Calculations on TlNi2GeO7As [P-3] with r2SCAN+U+rVV10 yield a volume of 12.8 A^3/atom. Calculations on a (116)-oriented surface of TiSi2 [I41/amd] with r2SCAN yield a surface energy σ of 1.63 J m⁻². With r2SCAN, we obtain for the (331) surface of HfMo2 [Fd-3m] a vacuum work function of 3.77 eV. With r2SCAN, we obtain for a neutral missing Cu atom (V_Cu) in MoCu2Te4 [I-43m] a vacancy-induced change in total magnetic moment of 0.00 μ_B. Calculations on PbZn6Pd7F42 [R-3] with Slack's formula on r2SCAN's elastic constants yield a lattice thermal conductivity estimated with the Slack equation at 300 K of 0.9 W/m·K. Calculations on RhIn3S6 [Fdd2] with rev-vdW-DF2 yield a volume of 22.0 A^3/atom. With HSE06, we obtain for Ba3MgTiWO9 [P63mc] a calculated E_gap of 4.34 eV. Calculations on ReBiCaO6 [P-421m] with r2SCAN yield an E_f of -2.03 eV/atom.